Simulation summary

| formula | space group | case | method | remark | result |
|---|---|---|---|---|---|
| aqueous [Ni(C3H4N2)2(H2O)4]²⁺ | - | octahedral, triplet, ligand bound by 2 ring N, protonated at ring N ×2; ligand, in any protonation state: pyrazole | ωB97M-V/SMD//B3LYP-D4 with no outer waters | - | lowest Wiberg bond order from Ni to the ligand's ring N 0.22; highest Wiberg bond order from Ni to the ligand's ring N 0.23; Wiberg bond order from Ni to water 0.15 |
| Ce-doped polar orthorhombic HfO2 (Pca2₁) with Ce on 12.5% of cation sites | - | zero stress, single Hf28Ce4O64 SQS, single domain, axis 1 ∥ long axis, axis 3 ∥ P (fluorite reference) | DFT-r2SCAN | not checked against measurements | piezoelectric constant d33 -2.1 pm/V; piezoelectric constant d31 -3.8 pm/V; piezoelectric constant d32 -1.4 pm/V; piezoelectric constant d15 -3.0 pm/V; piezoelectric constant d24 7.0 pm/V; piezoelectric constant d33,f of a clamped film (along c) -3.66 pm/V |
| (101)-oriented α-cristobalite SiO2 with a single-silanol surface concentration of 4.9 × 10¹⁴ cm⁻² | - | C atom (in C9H23HfN2O; bonded to 3 H and N; 3.9 Å above the adsorbate-free surface's top heavy atom) of the adsorbed product of the step O-Hf(NEtMe)3* + iPrOH → O-Hf(NEtMe)2(OiPr)* + HNEtMe (earlier: Hf(NEtMe)4 binds at O-H and loses NEtMe as HNEtMe), adsorbate coverage of 0.61 per nm² | r²SCAN on r²SCAN+rVV10 geometries | the product may have lower forms | Bader charge of C (ground state) 0.39 e; Bader charge of C (with the core hole, counting its charge) -0.74 e; adsorbate's gain of Bader electrons with the core hole (which overstates the charge transfer) 0.09 |
| a-Si3N4 slab terminated by NH2 (4.3 nm⁻²) and NH (4.3 nm⁻²) | - | reaction [C5H7O2]* + HfCp2Cl2 → Cl* + [C5H7O2]Hf(C5H5)2Cl (HfCp2Cl2 = dichlorobis(cyclopentadienyl)hafnium) at a full inhibitor layer of acetylacetone (enol) (bound by Hacac + NH2* → C5H7O2* + NH3; 3.4 per nm²), less one molecule per cell,, A = 1.16 nm² per cell | r²SCAN+rVV10 | not checked against measurements; a higher saddle may lie on the way; from a constrained structure, not a true saddle; its edge-sharing tetrahedra may be unusually reactive; one patch of a glass that a learned potential made; the slab has a lower form | transition-state energy (relative to the separated reactants) 2.79 eV; activation barrier (from the adsorbed state) 3.76 eV |
| gas-phase reaction Sb(nPr)Cl2 → SbCl2 + nPr | - | - | a collision-limit estimate on PBE0-D3(BJ) | not checked against measurements | log10 of an upper bound on the high-pressure rate constant in s⁻¹ (200 °C) -5.8; log10 of an upper bound on the high-pressure rate constant in s⁻¹ (300 °C) -1.3; log10 of an upper bound on the high-pressure rate constant in s⁻¹ (400 °C) 1.8 |
| cubic Cu | Fm-3m | W solute atom at the (100) surface, surface: vicinal (9 -1 1), unreconstructed, step direction: [011], terrace width: 11.4 Å, line density: 1 W per 7.6 Å of step, site: terrace center, top layer, substituting Cu | DFT-PBEsol | - | height above the unrelaxed terrace -0.01 Å; shortest W-Cu distance 2.53 Å |
| gas-phase dissociative ionization e⁻ + BH(NHMe)2 → B(NHMe)2⁺ + H + 2 e⁻ | - | - | B2GP-PLYP-D3(BJ)//ωB97X-D3(BJ) | not checked against measurements | thermochemical threshold energy at 0 K 9.81 eV |
| N absorbed interstitially just under the (111) surface of Ir | - | 1.7 nitrogen atoms per nm², in the most stable of the sites lying up to 2.15 Å under the surface | rev-vdW-DF2 | - | height of N above the clean surface's top atoms -0.39 Å; distance from N to the nearest Ir 1.93 Å; Bader charge of N -0.81 e |
| reaction Al(N(CH3)2)(dmap)* → Al(dmap)* + N(CH3)2* on Al-terminated θ-CuAl2(001) | - | dmap: 1-dimethylamino-2-propoxide | RPBE//rev-vdW-DF2 | this method puts whole depositions too far uphill | reaction energy (each species adsorbed separately) 0.04 eV |
| Si dangling bond with two N and one O back bonds near the Si(001)/Si2N2O interface | - | 3.4 Å into the amorphous Si2N2O from interface 2, total charge 0, reaction: Si• + H2 → Si-H + H | HISS | one path at one site in one model; the released atom ends up bonded, not free; an end point may not be fully relaxed; not checked against measurements | energy of the initial state relative to the neutral dangling bond alone and H2 in the gas 0.33 eV; energy of the transition state relative to the neutral dangling bond alone and H2 in the gas 1.12 eV; reaction energy from separated reactants to separated products 0.72 eV |
| the second transition state in the aqueous cleavage of the Si-O bond of Si(OH)3-OB(OH)3⁻ (a cluster model of borosilicate glass) by acid hydrolysis with H3O⁺ | - | 3 further explicit waters, etchant at 1 mol/L, associative path; at this point: Si-O breaks and 2 H transfers | B3LYP-D4/C-PCM | - | Si-O distance (bond to the leaving group) 2.029 Å; magnitude of the imaginary frequency 174 cm-1 |
| Si(100)-(2×1) with two H per dimer, one on each dimer atom | - | H2 adsorbed, A = 1.18 nm² per cell | optB88-vdW//r²SCAN+rVV10 | not checked against measurements | molecular adsorption energy (negative if bound) -0.07 eV |